The reaction Y* + F* + H2(g) → YH* + HF(g) at a top Y atom (originally bonded to 8 F) on (010)-oriented YF3 surface (lateral cell area of 1.66 nm²) was studied in r2SCAN+rVV10 (remark: not checked against measurements), where its ΔE_rxn for the ligand-uptake step equals 2.50 eV. The reaction Hf(NH3)* + NH3(g) → Hf(NH3)2* at a top Hf atom (originally bonded to 5 F and 1 O) on F-covered amorphous HfO2 (6.7 F atoms/nm²) (lateral cell area of 1.19 nm²) was studied in r2SCAN+rVV10 (remark: not checked against measurements; a state may be metastable; one patch of a glass that a learned potential made; the surface is metastable, as it has a lower form), where its ΔE_rxn for the ligand-uptake step equals -0.67 eV. Within RPBE//r2SCAN+rVV10, the reaction Zr(acac)3* + F* + Hacac(g) → Zr(acac)4* + HF(g) at a top Zr atom (originally bonded to 6 F) on β-ZrF4 (100) surface (lateral cell area of 1.54 nm²) (remark: not checked against measurements; a state may be metastable; crowded by its periodic images) is found to have a ΔE_rxn for the ligand-uptake step of 1.35 eV. The reaction Ti(CH3)2* + F* + Al(CH3)3(g) → Ti(CH3)3* + AlF(CH3)2(g) at a top Ti atom (originally bonded to 4 O and 2 F) on fluorinated anatase TiO2(101), with 10.3 F per nm² (lateral cell area of 1.16 nm²) was studied in RPBE//r2SCAN+rVV10 (remark: not checked against measurements; a state may be metastable), where its ΔE_rxn for the ligand-uptake step equals 1.72 eV. The reaction Zn* + F* + CH4(g) → Zn(CH3)* + HF(g) at the added Zn atom (originally bonded to 5 F) on ZnF2(110) carrying one additional ZnF2 formula unit (lateral cell area of 1.65 nm²) was studied in r2SCAN+rVV10 (remark: not checked against measurements), where its ΔE_rxn for the ligand-uptake step equals 1.42 eV. Within ωB97M-V//r2SCAN+rVV10, the reaction Al(NMe2)* + F* + HNMe2(g) → Al(NMe2)2* + HF(g) at a top Al atom (originally bonded to 2 O and 2 F) on amorphous Al2O3 with 7.2 F per nm² (1.11 nm² cell) (remark: not checked against measurements; a state may be metastable; one patch of a glass that a learned potential made; the surface is metastable, as it has a lower form) is found to have a ΔE_rxn for the ligand-uptake step of 1.20 eV. The reaction Zr* + F* + H(Me2amd)(g) → Zr(Me2amd)* + HF(g) (Me2amd = N,N'-dimethylacetamidinate) at a top Zr atom (originally bonded to already come out onto the surface, 6.4 Å from its site, and has 6 F) on F-terminated m-ZrO2(-111) (18.0 F nm⁻²) (surface: rebuilt, cell area: 1.33 nm²) was studied in HSE06-D3(BJ)//r2SCAN+rVV10 (remark: not checked against measurements; includes a rearrangement of the surface; the surface has many rebuilt forms, and lower ones may exist; the surface is metastable, as it has a lower form), where its ΔE_rxn for the ligand-uptake step equals -0.34 eV. Within RPBE//r2SCAN+rVV10, the reaction Co(PF3)* + PF3(g) → Co(PF3)2* at the added Co atom (originally bonded to 3 Co) on Co(0001) surface with an adatom (lateral cell area of 1.31 nm²) (remark: not checked against measurements; a state may be metastable) is found to have a ΔE_rxn for the ligand-uptake step of -0.59 eV. The reaction Zr* + F* + H(Me2amd)(g) → Zr(Me2amd)* + HF(g) (Me2amd = N,N'-dimethylacetamidinate) at a top Zr atom (originally bonded to 6 F) on β-ZrF4 (100) surface (lateral cell area of 1.54 nm²) was studied in r2SCAN+rVV10 (remark: not checked against measurements), where its ΔE_rxn for the ligand-uptake step equals -0.33 eV. The reaction Ni* + CNCH3(g) → Ni(CNCH3)* at a top Ni atom (originally bonded to 5 Cl) on NiCl2(10-14) (1.44 nm² cell) was studied in RPBE//r2SCAN+rVV10 (remark: not checked against measurements), where its ΔE_rxn for the ligand-uptake step equals -0.75 eV. The reaction Zr(HCOO)* + HCOOH(g) → Zr(HCOO)2* + H* (on O) at a top Zr atom (originally bonded to 6 O) on m-ZrO2(-111), clean surface (lateral cell area of 1.33 nm²) was studied in ωB97M-V//r2SCAN+rVV10 (remark: not checked against measurements; a state may be metastable), where its ΔE_rxn for the ligand-uptake step equals -2.11 eV. The reaction IrCl2(CO)* + CO(g) → IrCl2(CO)2* at the added Ir atom (originally bonded to 3 Ir) on Ir(111) surface with an adatom (lateral cell area of 1.59 nm²) was studied in RPBE//r2SCAN+rVV10 (remark: not checked against measurements; a state may be metastable), where its ΔE_rxn for the ligand-uptake step equals -1.06 eV. The reaction Zn* + NH3(g) → Zn(NH3)* at a top Zn atom (originally bonded to 4 F and 1 O) on fluorinated (10-10) facet of wurtzite-phase ZnO carrying 11.9 F per square nanometre (lateral cell area of 1.34 nm²) was studied in ωB97M-V//r2SCAN+rVV10 (remark: not checked against measurements; the surface is metastable, as it has a lower form), where its ΔE_rxn for the ligand-uptake step equals -1.07 eV. Within rev-vdW-DF2//r2SCAN+rVV10, the reaction HfBr* + F* + SiBr4(g) → HfBr2* + SiFBr3(g) at a top Hf atom (originally bonded to 6 F) on amorphous HfOF2 (a-HfOF2) (lateral cell area of 1.39 nm²) (remark: not checked against measurements; one site of one small amorphous model) is found to have a ΔE_rxn for the ligand-uptake step of -0.24 eV. Within HSE06-D3(BJ)//r2SCAN+rVV10, the reaction Mg(OCH3)* + CH3OH(g) → Mg(OCH3)2* + H* (on O) at a top Mg atom (originally bonded to 5 O) on pristine MgO(100) surface (lateral cell area of 1.41 nm²) (remark: not checked against measurements; a state may be metastable) is found to have a ΔE_rxn for the ligand-uptake step of -1.61 eV. Within rev-vdW-DF2//r2SCAN+rVV10, the reaction Si* + F* + Ga(NMe2)3(g) → Si(NMe2)* + GaF(NMe2)2(g) at a top Si atom (originally bonded to 3 N and 1 F) on (0001)-oriented β-Si3N4 with a mixed surface termination of F (6.0 per nm²) and NH (6.0 per nm²) (lateral cell area of 1.50 nm²) (remark: not checked against measurements) is found to have a ΔE_rxn for the ligand-uptake step of 0.23 eV. Within r2SCAN+rVV10, the reaction Ga(CH3)* + F* + Al(CH3)3(g) → Ga(CH3)2* + AlF(CH3)2(g) at a top Ga atom (originally bonded to 3 F and 2 O) on fluorinated β-Ga2O3(010), with 11.6 F per nm² (1.37 nm² cell) (remark: not checked against measurements; a state may be metastable; the surface is metastable, as it has a lower form) is found to have a ΔE_rxn for the ligand-uptake step of 0.15 eV. The reaction Hf* + F* + CH3COOH(g) → Hf(CH3COO)* + HF(g) at a top Hf atom (originally bonded to 6 F) on (100)-oriented HfF4 surface (lateral cell area of 1.52 nm²) was studied in RPBE//r2SCAN+rVV10 (remark: not checked against measurements), where its ΔE_rxn for the ligand-uptake step equals 0.11 eV. Within r2SCAN+rVV10, the reaction Sc(NMe2)* + F* + HNMe2(g) → Sc(NMe2)2* + HF(g) at a top Sc atom (originally bonded to 5 F) on ScF3(100) at its fivefold site (1.62 nm² cell) (remark: not checked against measurements; a state may be metastable) is found to have a ΔE_rxn for the ligand-uptake step of 1.53 eV. Within HSE06-D3(BJ)//r2SCAN+rVV10, the reaction Ni(OCH3)* + CH3OH(g) → Ni(OCH3)2* + H* (on O) at a top Ni atom (originally bonded to 5 O) on pristine NiO(100) surface (lateral cell area of 1.38 nm²) (remark: not checked against measurements; another spin state is close in energy) is found to have a ΔE_rxn for the ligand-uptake step of -1.27 eV. The reaction Ca* + F* + SiCl4(g) → CaCl* + SiFCl3(g) at a top Ca atom (originally bonded to 7 F) on CaF2(111) (1.52 nm² cell) was studied in rev-vdW-DF2//r2SCAN+rVV10 (remark: not checked against measurements), where its ΔE_rxn for the ligand-uptake step equals -0.59 eV. The reaction In* + F* + HI(g) → InI* + HF(g) at a top In atom (originally bonded to 6 F) on (01-12)-oriented InF3 surface (lateral cell area of 1.17 nm²) was studied in ωB97M-V//r2SCAN+rVV10 (remark: not checked against measurements), where its ΔE_rxn for the ligand-uptake step equals -0.60 eV. The reaction Ga* + F* + HCl(g) → GaCl* + HF(g) at a top Ga atom (originally bonded to 5 F) on amorphous GaF3 (a-GaF3) (lateral cell area of 1.39 nm²) was studied in HSE06-D3(BJ)//r2SCAN+rVV10 (remark: not checked against measurements; one site of one small amorphous model), where its ΔE_rxn for the ligand-uptake step equals -0.46 eV. Within HSE06-D3(BJ)//r2SCAN+rVV10, the reaction AlH2* + F* + SiH4(g) → AlH3* + SiH3F(g) at a top Al atom (originally bonded to 4 F and 2 O) on amorphous AlOF (in a rebuilt form of the surface, 1.39 nm² cell) (remark: not checked against measurements; a state may be metastable; one site of one small amorphous model) is found to have a ΔE_rxn for the ligand-uptake step of 2.18 eV.